We ran ωB97M-V//ωB97X-D3(BJ) on gaseous ReF2⁻ (anion of: rhenium difluoride) and found that its ground-state multiplicity is 5.
When CHOH* → CH* + OH* on Mo(110) is calculated with rev-vdW-DF2 (remark: this method missed its lab check), the Ea from the adsorbed reactant is 0.19 eV.
When the gas-phase oxidative addition MoCp2 + SiH2Cl2 → MoH(SiHCl2)Cp2 is calculated with r2SCAN-D4//ωB97X-D3(BJ) (remark: the same calculation in ωB97M-V missed its lab check on activation energies; spin-contaminated), the enthalpy of activation at 298 K (singlet pathway, from separated reactants) is 17.8 kJ/mol.
When a knocked-on carbon atom in SiC [No. 216] (E_PKA = 18.8 eV, one run, T = 0 K, 184 atoms, CN = 4 (Si), initial velocity ≈3° off [100] and 52° off the PKA→bonded neighbor vector, impact parameter b = 0.2 Å to C 4.3 Å ahead) is calculated with RPBE on r2SCAN geometries (remark: not checked against measurements), the trajectory's peak potential energy above that of the defect-free crystal is 15.69 eV.
We ran HSE06 on r2SCAN geometries on an O atom (bonded to 1 Ga and 2 Zn; 3.24 Å from the defect) at an O vacancy holding two H (charge 0; as two H on metals; the missing O was bonded to 1 Ga and 3 Zn; nearest metals Zn at 1.7 Å, Zn at 1.9 Å, Zn at 1.9 Å, Ga at 2.4 Å and In at 3.5 Å) in In-Ga-Zn oxide (amorphous, 1:2:1 metal atomic ratio) (remark: such values missed their lab check; a learned potential made the glass; includes a lasting rearrangement of the glass) and found that its ¹⁷O quadrupolar coupling constant C_Q is 3.14 MHz.
We ran PBEsol (partly with r2SCAN force constants) + T-matrix and Boltzmann transport on Na_{Ga} in ZnInGaO4 (zinc indium gallium oxide) [No. 160] (ordered cell, q = -2, no phonon-electron scattering, n_def = 1e20 cm⁻³, isotropic average) (remark: the same calculation in r2SCAN missed its lab check on dopants that give free carriers; the defect's scattering is probably a little low; the real, disordered material conducts heat much less well; probably a little high, from the phonon mesh) and found that its relative decrease in lattice thermal conductivity κL at room temperature is 15 % and its thermal resistivity increment ΔW (300 K) is 7.5 m K/kW.
We ran HSE06 on Co_{i} in ZrO2 (zirconium oxide) [No. 137] and found that its nearest-neighbour distance dNN of Co (neighbour: O), charge +7 is 1.72 Å, its nearest-neighbour distance dNN of Co (neighbour: O), charge +6 is 1.77 Å, its nearest-neighbour distance dNN of Co (neighbour: O), charge +5 is 1.83 Å, its nearest-neighbour distance dNN of Co (neighbour: O), charge +3 is 1.88 Å, its nearest-neighbour distance dNN of Co (neighbour: O), charge +2 is 1.99 Å and its nearest-neighbour distance dNN of Co (neighbour: O), charge +1 is 2.06 Å.
When atomic Si adsorbed on Si-terminated hexagonal MoSi2(10-11) is calculated with rev-vdW-DF2, the q_Bader(ads) is -0.01 e, the work function change upon adsorption at one adsorbate per 1.07 nm² is -0.01 eV and the wavenumber of the stiffest harmonic adsorbate mode is 283 cm-1.
When La interstitial in hydrogenated amorphous silicon (a-Si:H, 10 at.% H) (charge state +3, averaged over the lowest-energy site in each cell) is calculated with r²SCAN (remark: this method missed its lab check; a learned potential made the glass), the NN distance around La is 2.60 Å.
When an O atom (neighbours In at 2.04 Å (which has 4 O), In at 2.06 Å (5 O), In at 2.09 Å (5 O); 2.54 Å from the defect) at an O vacancy (charge 0; the missing O was bonded to 2 In and 1 Ga; nearest metals Ga at 1.6 Å, In at 2.2 Å, In at 2.6 Å, Ga at 3.0 Å and In at 3.6 Å) in a-In-Ga-O (cation ratio In:Ga = 3:1) is calculated with r²SCAN (remark: such values missed their lab check; a learned potential made the glass), the ¹⁷O quadrupolar coupling constant C_Q is 6.86 MHz and the asymmetry parameter η of the electric field gradient tensor is 0.41.
We ran r2SCAN-D4//ωB97X-D3(BJ) on the gas-phase dissociation AsCl2(SH) → AsCl(SH) + Cl (remark: not checked against measurements) and found that its 0 K bond dissociation energy is 3.14 eV.
We ran r2SCAN+rVV10 on r2SCAN geometries on the recoil ejection of SiH from the surface of Si(111), with one H on each top Si atom (kick 25° from the outward normal at a random open azimuth to the group SiH as a whole, which has 3 Si-Si bonds to the surface and whose Si lies 1.50 Å below the highest atom, 1.15 nm² cell at 0 K) (remark: the same calculation in r2SCAN missed its lab check on differences between elements' cohesive energies) and found that its energy to remove a neutral SiH fragment to infinity without any relaxation is 7.11 eV.
When a surface Hf atom (bonded to 6 O, and to S of the adsorbate; 3.3 Å below the adsorbate-free surface's top heavy atom) beside intact adsorbed PhSH on HfO2 (amorphous, 6.7 surface OH per nm²) (0.84 nm⁻² coverage) is calculated with r2SCAN+rVV10 (remark: one small patch, and a learned potential made the glass), the minimum Hf–O bond length is 1.98 Å, the longest Hf–O bond length is 2.26 Å and the length of the Hf-S bond to the adsorbed species is 3.03 Å.
When the reaction SiI3N(C(CH3)(NCH3))(CH3)* → SiI2N(C(CH3)(NCH3))(CH3)* + I* on Co/Si-terminated CoSi(100) is calculated with r2SCAN+rVV10//rev-vdW-DF2 (remark: the same calculation in rev-vdW-DF2 missed its lab check; a lower, chelated state may have been missed; the saddle is mainly another motion than the bond's breaking; the slab's lower magnetic state isn't used), the Ea from the adsorbed reactant is 0.19 eV.
When the reaction S (adatom) + Si (top layer) → S (top layer) + Si (adatom) (incorporation of an adatom) on clean Si(001)-2x1 with its in-plane lattice constant changed by −1.5% (lateral cell area of 2.29 nm²) is calculated with rev-vdW-DF2//r2SCAN+rVV10 (remark: not checked against measurements), the energy of incorporation, negative when favorable is 0.41 eV.
We ran HSE06 on V_{O}-V_{O} in hafnon (HfSiO4) (most stable configuration of each charge state) (remark: the supercell may bias an open shell's anisotropy; a charge isn't stable at this strain; not checked against measurements) and found that its Fermi level above EV at which the stable charge state changes between +2 and +1, with -2% biaxial strain in the (001) plane is 3.289 eV.
We ran transition-state theory on ωB97M-V//r2SCAN+rVV10 on the reaction O-SiMe3* + ZrCl4 → O-ZrCl3* + SiMe3Cl (inhibitor's displacement; following O-H* + SiMe3(NMe2) → O-SiMe3* + HNMe2; the grafted Si is bonded to one O of the surface) on α-cristobalite SiO2(101) with 4.9 Q3 silanols (single Si-OH) per nm² (lateral cell area of 1.63 nm²) (remark: not checked against measurements; a higher saddle may lie on the way) and found that its decadic logarithm of the rate per available site in 1/s, from the gas phase over the barrier, at 1 Torr and 300 °C is -6.2, its decadic logarithm of the rate per available site in 1/s, from the gas phase over the barrier, at 1 Torr and 400 °C is -5.4, its log₁₀ of the first-order rate constant for reaction from the adsorbed state, in s⁻¹, at 100 °C is -12.6, its log₁₀ of the first-order rate constant for reaction from the adsorbed state, in s⁻¹, at 200 °C is -7.6, its log₁₀ of the first-order rate constant for reaction from the adsorbed state, in s⁻¹, at 300 °C is -4.3 and its log₁₀ of the first-order rate constant for reaction from the adsorbed state, in s⁻¹, at 400 °C is -2.0.
We ran transition-state theory on r2SCAN+rVV10 on the reaction Ru(dmbd)(CO)3 → RuC9H10O3(NH2)* (in which the surface's Si-N bond parts, with what it took from the surface in brackets; Ru(dmbd)(CO)3 = tricarbonyl(2,3-dimethylbutadiene)ruthenium) at a full inhibitor layer of acetic acid (bound by AcOH + NH2* → C2H3O2* + NH3; 4.3 per nm²), less one molecule per cell, on NH2/NH-terminated amorphous Si3N4 (4.3 NH2/nm², 4.3 NH/nm²) (cell footprint 1.16 nm², gas pressure set to 10 Pa) (remark: not checked against measurements; an unconfirmed saddle; its edge-sharing tetrahedra may be unusually reactive; one patch of a glass that a learned potential made; the slab has a lower form; with estimated vibrations) and found that its Arrhenius activation energy for reaction from the adsorbed state (250 °C) is 1.66 eV, its log10 of the forward prefactor in s⁻¹ at 250 °C, with the adsorbed state as the initial state is 11.4, its log10(k/s⁻¹) from the adsorbed state at 250 °C is -4.5, its log10 of the backward rate constant (s⁻¹) at 250 °C is -2.2 and its log10 of the reactive uptake coefficient at 250 °C is -16.6.
We ran PBEsol on Ca_{Mg} in MgO (magnesium oxide) (charge-neutral) and found that its onsite force constant Φii of the calcium atom along any direction is 17.2 eV/Å².
When a single Mo adatom on a 1-ML pseudomorphic Ta overlayer on W(110) is calculated with PBEsol (remark: not checked against measurements; the added element's arrangement is assumed), the Ed (hopping, easiest direction) is 0.517 eV.
When B in place of one Si atom 4.2 Å below the Ru/Si-terminated CsCl-type RuSi(110) surface is calculated with BEEF-vdW on rescaled rev-vdW-DF2 geometries (remark: the same calculation in rev-vdW-DF2 missed its lab check on pure metals), the E_subst for B replacing Si, with μ(B) = E(BH3, gas) − (3/2)E(H2, gas) and μ(Si) = E(solid Si) per atom is 0.81 eV.
When the gas-phase dissociative electron attachment e⁻ + CH2SiMe3 → CH3Si(CH2)CH3 + CH3⁻ (parent molecule: trimethylsilylmethyl radical) is calculated with PBE0-D3(BJ)//ωB97X-D3(BJ) (remark: not checked against measurements), the 0 K thermochemical threshold energy is 2.43 eV.
When a surface Al atom (bonded to 6 Ru and 4 Al, and to Si of the adsorbate; 0.1 Å above the adsorbate-free surface's top heavy atom) beside intact adsorbed SiI4 on bare RuAl(110) (coverage 1.00 per nm²) is calculated with r2SCAN ΔSCF on r2SCAN+rVV10 geometries (remark: its lab check passed, but had no case like this; at best metastable, as a reacted form is lower), the Al 2p3/2 CLS relative to the substrate component is 0.27 eV, the initial-state part of BE(Al 2p3/2) − BE(substrate Al 2p3/2) is 0.43 eV and the Al 2p3/2 XPS shift due to final-state effects, measured from the substrate's own peak is -0.16 eV.
When the reaction Si-CH3 + H2O → Si-OH + CH4 of one molecule with one Si-CH3 bond in a-SiC:H with 42 at.% H (modeled as Si40C44H60) (at one 1.85 Å bond picked for a low transition state, with the attacked Si bonded to 4 C, and the leaving C to 3 H and 1 Si at angles of 105°, 111° and 116° to the bond, in the product) is calculated with r2SCAN+rVV10 (remark: the glass is a bond-switching model), the d(Si–O) between the attacked atom and the O from the molecule is 1.66 Å.